transition-state theory on RPBE//r²SCAN+rVV10 predicts that the reaction NH3(g) + H* → NH2* + H2(g) (exchange with a surface group; the two bonds swap partners) at a surface C atom on H-covered 4H-SiC(0001̄) (0.98 nm² simulation cell) (remark: not checked against measurements) has a log10 of the rate of crossing the barrier in s⁻¹ (from the gas at 1 Torr, per free site, 1100 °C) of -8.9, a log10 of the rate of crossing the barrier in s⁻¹ (from the gas at 1 Torr, per free site, 1350 °C) of -6.2 and a log10 of the rate of crossing the barrier in s⁻¹ (from the gas at 1 Torr, per free site, 1600 °C) of -4.3.